DFT results

(11-20)-oriented Ca<sub>3</sub>S<sub>2</sub>Se surface (P-6m2, hexagonal), 4.0 Å thin film
functional: HSE06@PBE
theoretical direct band gap: 3.741 eV